DFT results

Calculations on the reaction O-H* + MoO2(acac)2 → O-MoO2(acac)* + Hacac (MoO2(acac)2 = bis(acetylacetonato)dioxomolybdenum) at a full inhibitor layer of acetylacetone (enol) (bound by Hacac + OH* → C5H7O2* + H2O; 3.6 per nm²), less one molecule per cell, on amorphous Al2O3 with 7.2 OH per nm² (1.11 nm² cell) with r²SCAN+rVV10 (remark: one patch of a glass that a learned potential made; the inhibitors move aside, over an unknown barrier; the slab has a lower form) yield a smaller reactive H-O separation at the transition state of 1.19 Å, a longer of the two reacting H-O distances at the TS of 1.24 Å, a shortest of the 3 reacting Mo–O distances at the transition state of 1.88 Å and a reacting Mo-O distance at the transition state, longest of 3 of 3.54 Å.